In₆ZrMg (P4/mmm) by r²SCAN → average net Bader charge per Mg atom 1.48 e, average net Bader charge per Zr atom 1.15 e, average net Bader charge per In atom -0.44 e